Computed values

| Compound | Space group | Functional | Real permittivity ε′ at 633 nm | Dielectric loss factor ε″ at 633 nm wavelength |
|---|---|---|---|---|
| tetragonal Au2Ge2La | P4/nmm | DFT-r2SCAN | 1.9 | 22 |
| tetragonal Ga4TaZn2 | I4/mmm | DFT-r2SCAN | 1.9 | 10 |
| monoclinic LaNiSi | P2_1/c | DFT-r2SCAN | 3.4 | 17 |
| WFeCo2 | P4/mmm | DFT-r2SCAN | 3.1 | 50 |
| rhombohedral Au8MgPd6 | R-3 | DFT-r2SCAN | -3.8 | 19 |
| Cs2KTe3 | Cmcm | r2SCAN+rVV10 | 1.2 | 0.26 |
| tetragonal GeIrLaO | P4/nmm | DFT-r2SCAN | 14 | 19 |
| cubic Ge6Os7Sc4 | Im-3m | DFT-r2SCAN | 7.7 | 20 |
| CeGa2Al2 | I4/mmm | DFT-r2SCAN | 1.3 | 24 |
| orthorhombic Ir5PdW2 | Amm2 | DFT-r2SCAN | 16 | 34 |
| AuCu3-type Pd3Pu | Pm-3m | DFT-r2SCAN | 20 | 9.3 |
| rhombohedral Al8Ca3Sc | R3m | DFT-r2SCAN | 1.1 | 21 |
| cubic IrMgPtTi | F-43m | DFT-r2SCAN | -0.08 | 17 |
| DyAl3 | P63/mmc | DFT-r2SCAN | 0.90 | 30 |
| ScNi3Si2 | P6/mmm | DFT-r2SCAN | 1.0 | 13 |
| hexagonal AuRbTe | P6_3/mmc | r2SCAN+rVV10 | 6.1 | 3.4 |